ZrS2 [R-3m]
functional: r²SCAN+D3(BJ)
formation energy from the elements: -1.86 eV atom⁻¹
observed: ZrS2 (P-3m1): formation enthalpy -1.956 eV/atom (298 K)

6R-tantalum(IV) selenide [R3m], +0.5% biaxial strain parallel to (0001)
functional: DFT (LDA)
density of electronic states g(E) within roughly 0.2 eV on either side of the Fermi level: 0.646 states/eV per atom

HfZrSn2S8 [C2/m], +2.4% biaxial strain parallel to (001)
functional: DFT (r2SCAN)
maximum first-shell bond length around tin: 2.636 angstrom
ε_⊥ (normal to the (001) plane): -1.046 %

CdHg2ZnS4 [Ama2]
functional: Stillinger-Weber (force field)
transverse sound velocity v_t of the polycrystalline aggregate: 2.106 km s⁻¹
θ_D from the mean sound velocity: 244.5 K

Rh3Ni7 [C2/m]
functional: PBEsol+DMFT
largest long-lived d-shell local moment in the paramagnetic state: 0.257 μB
instantaneous d-shell moment (maximum over sites): 1.251 μB
quasiparticle mass enhancement 1/Z: 1.748

GaBiS [C2/m], +1% biaxial strain parallel to (100)
functional: rev-vdW-DF2
remark: doubtful: the gap is so narrow that the bands may be crossed or inverted
calculated min. direct gap: 0.092 eV

Co2Ni2Cu [R3m]
functional: DFT-PBEsol
formation energy from the elements: 0.04 eV atom⁻¹

AgGa2S3Br [Cm]
functional: PET-MAD-S 1.6 (machine-learned potential)
average volume per atom: 23.9 Å³/atom

C6H6N2O4S [Cc], [001], [010] shear strain component = +2.25%
functional: HSE06+D3
remark: doubtful
hole effective mass (harmonic mean over directions): 2.805 m0

tetragonal beta-bismuth sesquioxide, -0.5% biaxial strain parallel to (001)
functional: hybrid DFT (HSE06)
calculated energy band gap: 2.63 eV
observed: unstrained Bi2O3 (β, P-421c): band gap 2.58 eV (indirect)

X2-Sc2SiO5 [C2/c], +1.5% biaxial strain in the (001) plane, other dimensions held
functional: TASK
calculated min. direct gap: 5.627 eV

In2BiSe [Cmmm]
functional: vdW-DF3-opt1
density of electronic states g(E) within roughly 0.4 eV on either side of the Fermi level: 0.360 states/eV per atom

Hf2TeOH2Br2 [Pm]
functional: rev-vdW-DF2
strong-absorption onset (α = 10 μm⁻¹): 1.976 eV
reflectivity R(λ = 589 nm): 27.46 %
589 nm refractive index: 3.029
imaginary refractive index (589 nm): 0.686
193 nm refractive index: 1.868
imaginary refractive index (193 nm): 1.723

C16H4Cl4N4 [P-1], (001) plane strained biaxially by +1%, remaining dimensions unchanged
functional: r²SCAN+rVV10
hole effective mass (harmonic mean over directions): 1.315 m0
elastic strain energy: 0.305 meV per atom
average in-plane stress (σ_xx + σ_yy)/2 (tensile > 0): 0.378 GPa

Ti3Zr3VBi2 [P-62m]
functional: r²SCAN+SOC
formation energy from the elements: -0.26 eV atom⁻¹

rock-salt lutetium monobismuthide [Fm-3m], under uniaxial strain of -0.5% in the [001] direction
functional: PET-OMAD-S (machine-learned potential)
min. optical phonon freq. at Γ (imag. as negative): 97.56 1/cm